{"formula": "the aqueous cleavage of the Al-N bond of [Al(OH)3-NH2]⁻ (a cluster model of AlN in an alkali) by water", "case": "3 further explicit waters, in pure water, hydrolysis", "xc": "ωB97M-V/SMD//B3LYP-D4", "remark": "this method missed its lab check; the change with temperature is unreliable; the metal has fewer neighbors than in many solids, so may react far more easily than its film; the metal may hold too few waters; ωB97M-V's barriers on metals are below measured ones", "Gibbs free energy barrier at 80 °C (largest rise from the reactants or any preceding minimum) [kJ mol⁻¹]": 5.0, "lg(k/s⁻¹) per bond from Eyring theory in pure H2O at 80 °C": 12.1, "Gibbs free energy barrier at 160 °C (largest rise from the reactants or any preceding minimum) [kJ mol⁻¹]": 3.7, "lg(k/s⁻¹) per bond from Eyring theory in pure H2O at 160 °C": 12.5}
{"formula": "gas-phase dissociation HNEt2⁺ → CH3CHNHCH2CH3 + H⁺", "case": "parent molecule: diethylamine", "xc": "ωB97M-V//ωB97X-D3(BJ)", "remark": "not checked against measurements", "D(0 K) [eV]": 9.35}